cubic Kr (krypton) (space group Fm-3m, No. 225), +2% biaxial strain in the (111) plane | HSE06+D3 | calculated minimum direct band gap 8.617 eV | hole conductivity effective mass (directional harmonic mean) 2.872 mₑ [measured: unstrained Kr (solid, Fm-3m): band gap = 11.6 eV (single crystal)]
monoclinic Ag2HgS3SeSn (space group Pm, No. 6) | SevenNet-0 (machine-learned potential) | highest Γ-point phonon frequency of the simulation cell 303.8 cm⁻¹ | E − E(Cm ordering) 54.33 meV atom⁻¹
orthorhombic Cl2O2Te (space group Fdd2, No. 43) | HSE06+D3(BJ) | calculated minimum direct band gap 3.690 eV
monoclinic C22H18B2 (space group P2_1/c, No. 14) | HSE06+D3 | shortest H–X distance (X in the first shell) 1.082 Å | longest center-to-vertex distance in the H coordination polyhedron 1.095 Å